First-principles data

[SevenNet-0 (machine-learned potential)] Pb2HfTiO6 (P4mm): VRH shear modulus G = 42.96 GPa, isotropic Young's modulus in the Voigt–Reuss–Hill (VRH) scheme = 112.7 GPa, ΔE relative to Imm2 = -11.26 meV/atom, ν_VRH = 0.312, longitudinal wave velocity of the polycrystalline aggregate = 4.221 km s⁻¹, shear sound speed (polycrystalline) = 2.208 km s⁻¹